r2SCAN+rVV10 predicts that an F atom (bonded to 2 Hf of the surface) of reacted HF (split into F (on Hf) and H (on N)) on aminated m-HfO2(001) (3.8 μ-NH2 nm⁻², 3.8 μ-OH nm⁻²) (surface coverage 0.95 nm⁻²) (remark: the surface is metastable, as it has a lower form; other products may be lower) has a shortest bond length F-Hf (to the surface) of 2.13 Å, a longest bond length F-Hf (to the surface) of 2.17 Å and a height above the adsorbate-free surface's top heavy atom of -0.2 Å.